Calculated properties

At the HSE06 level, the Ti_Si defect in 3C-SiC in F4̄3m, cubic (charge state q = 0) (remark: from a small supercell, whose images affect the defect strongly) shows a shortest Ti–C distance around Ti (×4) of 1.99 Å and a stretching force constant between titanium and each of its 4 nearest carbon atoms of 12.5 eV/Å².